Computed values

Within r²SCAN, monoclinic TiHf₅Th₁₀O₃₂ (P2) is found to have a mass density of 9.49 g/cm3, an E_hull (compound itself excluded from the hull) of 42 meV per atom and a cohesive energy per atom of 7.86 eV per atom. monoclinic Co₄Ge₅ (C2/m) was studied in r²SCAN, where its max. atomic moment equals 1.27 μB, its net magnetization equals 0.00 T, its magnitude of the spin polarisation of the Fermi-level density of states equals 0.00 % and its E(lowest non-FM order) − E(FM) equals -22 meV per magnetic atom. Within r²SCAN, Zr8NbPb3C6 (P63/mcm) is found to have a formation energy from the elements of -0.84 eV per atom. orthorhombic Zn₂IrSb (Pmn2₁) was studied in r²SCAN+rVV10, where its formation energy from the elements equals -0.26 eV per atom. tetragonal SnBeAg₂Se₄ (I-4) (light: sun, lifetime: 1, gap: HSE06, bands: semilocal) was studied in AMSET (on r²SCAN's bands), where its μn in the cell equals 487.6 cm²/(V s) and its hole drift mobility in the PV cell equals 36.9 cm²/(V s). Within r²SCAN+rVV10, orthorhombic Ge₂Se₅ (C222₁) is found to have a formation energy from the elements of -0.23 eV per atom. Within r²SCAN, rhombohedral Sc₃N (R-3) is found to have a mass density of 3.36 g/cm3, an E_hull (compound itself excluded from the hull) of 74 meV per atom, a cohesive energy per atom of 5.24 eV per atom and a density of states at the Fermi level of 0.40 per eV per atom. Within r²SCAN+U, Mn2MoO6 (P-1) is found to have a theoretical bandgap energy of 1.06 eV.